Simulation summary

* ordered Ba0.2Sr0.8 (R-3m, rhombohedral): GGA-PBEsol average volume per atom 53.3 Å^3/atom
* B4N3As (P-6m2, hexagonal): HSE06@PBE theoretical electronic band gap 0.40 eV
* Li4In2PbSn intermetallic (R-3m, rhombohedral): GGA-PBE electronic density of states near the Fermi level (within about 0.2 eV) 0.339 states/eV per atom
* monoclinic tungstic oxide (P2_1/c, monoclinic), +1.6% uniaxial strain along [001]: revTPSS (remark: doubtful: the cells may differ in a second way, such as a distortion that only some of them made, so their differences needn't come from the stated change) orientationally averaged effective hole mass (harmonic average) 1.641 m_e